Simulation summary

With r²SCAN, we obtain for Ba1 O3 Zr1 (space group I4/mcm, No. 140) a bulk modulus of 161 GPa.
Calculations on CaHgPoTe (space group Pmmm) with r2SCAN+rVV10 yield a bulk modulus of 44 GPa.
With r²SCAN, we obtain for Ba2 Ge3 Li1 (space group P6/mmm, No. 191) a bulk modulus of 40 GPa.
With r2SCAN+rVV10, we obtain for ZrTiS6 (space group Pm) a bulk modulus of 43 GPa.